Calculated properties

rev-vdW-DF2//r2SCAN+rVV10 gives the reaction Br(g) → Br(surface) on W(110) surface carrying 10.6 adsorbed bromine atoms per nm², with no termination before adsorption (0.85 nm² supercell) (remark: r2SCAN+rVV10 missed its lab check) a mean reaction energy between zero coverage and this coverage of -3.19 eV.

ωB97X-D3(BJ) predicts that the activated complex through which Ti(CH3)Cl3 and Zn(C2H5)2 exchange ligands in the gas phase to form Ti(C2H5)Cl3 and Zn(C2H5)(CH3) (on the singlet potential energy surface) has a r(Ti–C) for the bond being broken of 2.35 Å, a Mayer bond order (MBO) of the Ti–C bond being broken of 0.55, a r(Zn–C) for the bond being broken of 2.75 Å, a Mayer bond order (MBO) of the Zn–C bond being broken of 0.10, a r(Ti–C) for the bond being formed of 2.13 Å and a Mayer bond order of the forming Ti-C bond of 1.01.

ωB97X-D3(BJ) predicts that the transition state of the gas-phase ligand exchange Pt(MeCp)(CH3)3 + SiH(CH3)3 → PtH(MeCp)(CH3)2 + Si(CH3)4 (on the singlet potential energy surface) has a r(Pt–C) for the bond being broken of 2.22 Å, a Mayer bond order (MBO) of the Pt–C bond being broken of 0.54, a r(Si–H) for the bond being broken of 1.98 Å, a Mayer bond order (MBO) of the Si–H bond being broken of 0.30, a r(Pt–H) for the bond being formed of 1.64 Å and a Mayer bond order of the forming Pt-H bond of 0.57.

r2SCAN meta-GGA gives a vacancy–tin defect pair (V(In)–Sn(In)) in c-In2O3 (on In bonded to 6 O at 2.18 Å on average and In bonded to 6 O at 2.19 Å on average, magnetization 1 μB per cell at charge +1 and 0 μB per cell at charge 0) (remark: one charge is never the lowest (negative U); a lower electronic state was found; the host also self-traps holes; such energies were too low in their lab check) a vertical emission energy for radiative capture of a hole by the defect in charge state 0 of 0.08 eV.

r2SCAN meta-GGA gives interstitial Cl in HfB2 (space group P6/mmm) (most stable site, Cl next to 2 B, Cl taken from Cl2 gas) (remark: not checked against measurements) a solution energy E_sol excluding zero-point energy of 12.32 eV and a heat of solution with zero-point correction of 12.41 eV.

r2SCAN+rVV10 predicts that the reaction Ge2H6(g) → Ge2H5* + H* (dissociative adsorption; Ge2H5 goes to the Sn atom and H to the Ge atom) at neighbouring atoms of two dimers in one row (bare Ge and bare Sn) on 2×1-reconstructed clean Ge(001) (2.56 nm² supercell) has a Ge-Sn internuclear distance across the new bond in the optimized product structure of 2.61 Å and a H-Ge internuclear distance across the new bond in the optimized product structure of 1.55 Å.

HSE06 on r2SCAN geometries gives an O atom (bonded to 1 In, 1 Ga and 1 Zn; 3.16 Å from the defect) at an O vacancy (charge +2; the missing O was bonded to 2 Ga and 2 Zn; nearest metals Ga at 2.1 Å, Zn at 2.2 Å, Zn at 2.5 Å, Ga at 2.6 Å and Ga at 3.4 Å) in amorphous In-Ga-Zn oxide (In:Ga:Zn = 1:2:1) (remark: such values missed their lab check; a learned potential made the glass) a ¹⁷O quadrupolar coupling constant C_Q of 4.29 MHz.

rev-vdW-DF2 gives the band of the symmetric B-H stretch of BH2 bonded to two Ge (one mode per cell) at the reacting site after the step B2H6(g) → BH3* + BH3(g) (at two bonded surface atoms (bare Ge and bare Ge)) on Si(110) slab with H atoms on the remaining surface sites (1.3 nm² surface cell) (remark: the product may have lower forms) a bond length averaged over the stretching bonds of 1.201 Å.

GGA-PBEsol predicts that the band of the rock of CH3 bonded to C (mixed with the rock of CH2 bonded to C and N; one mode per cell) at the reacting site after the step Si-H* + Hf(NEtMe)4 → Si-Hf(NEtMe)3* + HNEtMe on Si0.5Ge0.5(100)-(2×1), with one H on each dimer atom (1.2 nm² cell) (remark: not checked against measurements; one random arrangement of the alloy; the product may have lower forms) has an IIR per cell (E ⊥ surface) of 0.7 km/mol.

DD-r2SCAN gives Mg on Al's site next to a vacancy of Al in rhombohedral LaAlO3 (space group R-3c) (in its lowest form at each charge) (remark: rough, as the host's stress is far from linear; the pair may not be bound; not checked against measurements) a d(ET − EV)/dp, -2/-4 level of 14 meV/GPa and a pressure coefficient of EC − ε(-2/-4) of -23 meV/GPa.

r2SCAN+rVV10 predicts that 1H-MoTe2 monolayer, free-standing, with one top-side Te point vacancy and one Zr atom (remark: this method missed its lab check) has a depth of the deepest binding site below the free-atom energy (positive if bound) of 6.86 eV, an ETS − E_free atom for penetration through the sheet of -2.61 eV, an energy at the most stable site relative to bulk Zr of -0.91 eV, a ΔETS for passing through the sheet (ref. bulk Zr) of 3.35 eV, a lowest-energy-site energy with respect to an adatom on the pristine monolayer of -4.62 eV and an ETS for penetration vs. adatom on the pristine sheet of -0.36 eV.

DD-PBE0 on HSE06 geometries gives a tungsten–lithium defect pair (W(In)–Li(Zn)) in Ga1 In1 O4 Zn1 (space group #10) (Ga and Zn ordered in rows, charge 0, spin 1, on the In site with 6 O at a mean 2.19 Å, about C1 symmetry, nucleus: In with 6 O at 2.14 to 2.24 Å, 3.35 Å from the atom with the most spin) (remark: sensitive to the k-mesh) a CQ(¹¹⁵In) of 158 MHz and a net unpaired spin inside the atomic Voronoi polyhedron of 0.017 electrons.

r2SCAN+rVV10 predicts that polar orthorhombic (Pca21) Hf0.5Zr0.5O2 with Gd on 12.5% of the cation sites and compensating vacancies on 3.12% of the O sites (-2% biaxial strain relative to the polar phase's (001) plane, lowest-energy orientation for this phase, one Hf14Zr14Gd4O62 SQS cell) has an effective CN of Gd of 6.8, a mean bond length around Gd of 2.316 Å, an effective CN of Hf of 6.5, a mean bond length around Hf of 2.117 Å, an effective CN of Zr of 6.5 and a mean bond length around Zr of 2.137 Å.

optB88-vdW//rev-vdW-DF2 gives the reaction AlH3(N(CH3)3)* → AlH3* + N(CH3)3* on Al/Co-terminated CoAl(110) precovered with 17.6 Co per nm² (0.91 nm² cell) (remark: the same calculation in rev-vdW-DF2 missed its lab check on clean surfaces' barriers; the barrier may be far too high, as the path may not begin at the reactant's lowest pose; the path may rise further; only an estimate, as no saddle converged; further bonds break past the saddle) an apparent activation barrier, referenced to the gas-phase reactant of 0.41 eV.

r2SCAN meta-GGA gives an O atom (bonded to 2 In and 1 Ga; 3.39 Å from the defect) at an O vacancy holding two H (charge 0; as two H on metals; the missing O was bonded to 4 In; nearest metals In at 2.1 Å, In at 2.2 Å, In at 2.4 Å, In at 2.6 Å and In at 3.8 Å) in amorphous phase of In-Ga-Zn-O with 3:1:1 cation stoichiometry (remark: such values missed their lab check; a learned potential made the glass; the structure isn't a minimum in HSE06) a ¹⁷O quadrupolar coupling constant C_Q of 5.27 MHz and a quadrupolar asymmetry of 0.63.

harmonic transition-state theory on RPBE//rev-vdW-DF2 gives the reaction SiH3N(C(CH3)(NCH(CH3)2))(CH(CH3)2)* → iPr-amd* + SiH3* on Co/Si-terminated CoSi2(110) (iPr-amd: N,N'-diisopropylacetamidinate) (remark: the path may rise further; it probably has a faster way to split; only an estimate, as no saddle converged) a log10 of the reverse rate constant in s⁻¹ at 300 °C, per site at unit coverages of -5.8 and a log₁₀ of the surface reaction probability per collision from the gas phase at 300 °C of -21.7.

r2SCAN ΔSCF on r2SCAN+rVV10 geometries gives a surface O atom (bonded to H and 3 Zn; level with the adsorbate-free surface's top heavy atom) beside the adsorbed product of the step N2H4 → NHNH2* + H* (N2H4 dissociates at a bond to H) on bare wurtzite ZnO(10-10) (coverage 0.75 per nm²) (remark: the product may have lower forms) an EB(O 1s) (adsorbate-free surface E_vac = 0, calibrated to one experimental line) of 537.28 eV, an O 1s relative binding energy (substrate line set to zero) of 1.81 eV, an initial-state contribution to the O 1s core-level shift relative to the substrate peak of 0.73 eV and a screening component of the substrate-referenced oxygen 1s binding-energy shift of 1.08 eV.

r2SCAN on HSE06 geometries predicts that manganese incorporated on the silicon sublattice (Mn(Si)) in N2 O1 Si2 (space group #36) (charge +1, spin 1, about C1 symmetry, nucleus: N with 1 Mn at 1.76 Å and 2 Si at 1.76 Å, 1.76 Å from the atom with the most spin, the lower in isotropic coupling's size of 2 such) (remark: in a test radical the isotropic part was over 25% off the all-electron value) has a ¹⁴N isotropic hyperfine coupling constant of -0.78 MHz and a ¹⁴N anisotropic hyperfine constant b (A∥ = a + 2b) of -1.99 MHz.

optB88-vdW//rev-vdW-DF2 gives the reaction Hf(CH3O)(MeCp)2(NH2)* → Hf(CH3O)(MeCp)2(NH)* + H* on Hf/N-terminated HfN(100) (remark: the same calculation in rev-vdW-DF2 missed its lab check) an Ea from the adsorbed reactant of 1.35 eV.

binary-encounter-Bethe (BEB) theory on G0W0 levels//ωB97X-D3(BJ) gives gaseous IrCl(PF3)2 (name: chlorobis(trifluorophosphine)iridium) (remark: not checked against measurements) a total electron-impact ionization cross section at 10 eV of 0.109 Å², a total electron-impact ionization cross section at 12 eV of 0.851 Å², a total electron-impact ionization cross section at 15 eV of 2.66 Å², a total electron-impact ionization cross section at 20 eV of 6.04 Å², a total electron-impact ionization cross section at 30 eV of 12.4 Å² and a total electron-impact ionization cross section at 50 eV of 18.4 Å².

r2SCAN+rVV10 predicts that CHF3 adsorbed on bare Ta(110) (coverage 0.81 per nm², intact) has a Bader net charge on the adsorbed molecule or its fragments of -0.07 e and a change in work function on adsorption (ΔΦ) of -0.15 eV.

DD-PBE0 on HSE06 geometries gives a hydrogen–zirconium defect pair (H(i)–Zr(Al)) in wurtzite AlN (space group #186) (charge -1, spin 1/2, about Cs symmetry, nucleus: Zr with 1 H at 1.85 Å and 5 N at 2.09 to 2.81 Å, part of the defect and with the most spin) (remark: not checked against measurements) a ⁹¹Zr quadrupole coupling constant CQ of 63.3 MHz.

CCSD(T)//ωB97X-D3(BJ) predicts that dissociative electron capture by gaseous Zn(SiCl3)Cl to give Zn(SiCl3)⁻ and atomic chlorine (remark: not checked against measurements) has an Eth (thermochemical, 0 K) of 2.11 eV.

r2SCAN+rVV10 predicts that the reaction Cl* + H* → HCl(g) (recombinative desorption) at two top atoms that face each other across a trough (In-Cl and Sb-H) on otherwise clean InSb(110) surface (1.80 nm² supercell) (remark: this method missed its lab check on barriers) has a reaction barrier of 0.42 eV, an activation energy of the reverse reaction starting from the adsorbed products of 0.10 eV and an energetic span of the reaction path, desorption included (largest rise from any state to a later one) of 0.79 eV.

r2SCAN meta-GGA gives a Ga atom (bonded to 4 O; 3.50 Å from the defect) at an O vacancy holding one H (charge +1; as H on metal; the missing O was bonded to 2 Ga and 1 Zn; nearest metals Ga at 1.5 Å, Ga at 2.1 Å, Zn at 2.3 Å, Ga at 3.3 Å and Ga at 3.4 Å) in amorphous Ga-Zn oxide (Ga:Zn = 1:1) (remark: such values missed their lab check; a learned potential made the glass; the sign means little, as η is near 1) a ⁷¹Ga C_Q of 9.6 MHz and a quadrupolar asymmetry of 0.95.

r2SCAN meta-GGA gives a gallium–aluminum defect pair (Ga(Zr)–Al(Zr)) in monoclinic ZrO2 (charge state 0) an atoms-in-molecules (AIM) charge of one oxygen atom 0.6 Å from the defect's center of -0.79 e, an atoms-in-molecules (AIM) charge of one oxygen atom 1.1 Å from the defect's center of -0.77 e, a Bader charge on a single O atom at 2.5 Å from the defect centre, the lower of 2 distinct values there of -1.43 e, a net Bader charge of one oxygen atom located 2.5 Å from the center of the defect, for the higher-valued of 2 kinds of site there of -1.30 e, an average Bader charge of 2 O atoms 3.0 Å from the defect center (lower-valued of 2 types at that distance) of -1.40 e and a net Bader charge of one oxygen atom located 3.0 Å from the center of the defect, for the higher-valued of 2 kinds of site there of -1.30 e.

r2SCAN meta-GGA gives Ag migration by the interstitial mechanism in TiTaN2 (space group I41/amd) (an ordered alloy) a Bader charge on Ag at the saddle point of 0.27 e, a magnetic moment of Ag at the transition state of 0 μB, a saddle-point relaxation volume of 27.1 Å3, a d_min(Ag-N) at the TS of 1.96 Å, a d_min(Ag-Ti) at the TS of 2.21 Å and a d_min(Ag-Ta) at the TS of 2.35 Å.

rev-vdW-DF2 on r2SCAN+rVV10 geometries gives single Hf atom on freestanding monolayer 1H-MoSe2 with an O_Se substitutional defect in the upper face (remark: the same calculation in r2SCAN+rVV10 missed its lab check; the highest hop lies on one face, not in the crossing) an ETS − E_free atom for penetration through the sheet of -2.45 eV and an ETS for penetration vs. adatom on the pristine sheet of -0.34 eV.

DD-PBE0 + transition-state theory with r2SCAN prefactors gives H_i defect in amorphous Sn-Zn oxide, cation ratio Sn:Zn = 1:1 (155-atom supercell, sample 3) (remark: a learned potential made the glass; the activation energy is too high, to judge by measurements on In-Ga-Zn oxides) a log10 of the defect diffusivity in cm²/s, charge +1, 100 °C of -15.9, a log10 of the defect diffusivity in cm²/s, charge +1, 200 °C of -12.9, a log10 of the defect diffusivity in cm²/s, charge +1, 300 °C of -11.1 and a log10 of the defect diffusivity in cm²/s, charge +1, 400 °C of -9.9.

r2SCAN+rVV10 gives a C atom (in C11H22HfN3; bonded to H, 2 C and Hf; one of 4 alike) of reacted HfCp(NMe2)3 (split into C11H22HfN3 (on N and Si) and H (on N)) on bare (0001) β-Si3N4 (coverage 0.67 × 10¹⁴ cm⁻²) (remark: the surface is metastable, as it has a lower form; other products may be lower) a d_C-H of 1.08 Å, a minimum bond distance r_min(C–C) of 1.41 Å, a longest C–C bond of 1.43 Å, a d_C-Hf of 2.49 Å and a height relative to the topmost heavy atom of the surface before adsorption of 2.5 Å.

r2SCAN+rVV10 gives the removal of one surface atom as GeF4(g) on F-substituted rutile GeO2(110) (initially bare, 2.8 O/nm² replaced, 2 F per O) (1.07 nm² supercell) (remark: not checked against measurements; an upper bound; sensitive to the slab's thickness) a removal energy of the most easily removed site found, with surface species providing any ligands of 4.47 eV.

HSE06 hybrid DFT predicts that a nitrogen–nitrogen defect pair (N(O)–N(O)) in o-HfO2 (space group #29) (ground-state structure at each charge state q) (remark: the spin is unsure; its two charges lie on unlike sites or axes; not checked against measurements) has a transition level ε(3+/2+) measured from the VBM of 1.95 eV, a d(ET − EV)/dp, +3/+2 level of -27 meV/GPa and a pressure coefficient of EC − ε(+3/+2) of 36 meV/GPa.